PBEsol gives Cuᵢ⁰ in thallium indium sulfide-II in R-3m, no. 166 (28-atom cell, from the pure elements) a defect formation energy of 1.12 eV.
MACE-MPA-0+D3(BJ) (machine-learned potential) gives Mg_Zn⁰ in Mg₃ZnO₄ in Pm-3m, no. 221 (32-atom cell, from the pure elements) a defect formation energy of -2.89 eV.
MACE-MPA-0+D3(BJ) (machine-learned potential) gives V_Al⁰ in lanthanum aluminium oxide (LaAlO₃) in I4/mcm, no. 140 (40-atom cell, from the pure elements) a defect formation energy of 11.53 eV.
LAK gives V_Ta⁰ in TaNbO₅ in Pm, no. 6 (28-atom cell, from the pure elements) (remark: doubtful: it includes the strain energy of another functional's geometry) a defect formation energy of 18.43 eV.